Computed values

Pb<sub>2</sub>HfZrO<sub>6</sub> (lead hafnium zirconium oxide) in No. 123 by DFT-PBEsol (remark: doubtful) → electron effective mass 0.26 m_0
HfTa3Si4 in Pmma by PW91 → DOS near E<sub>F</sub> (about ±0.4 eV) 0.391 states/eV per atom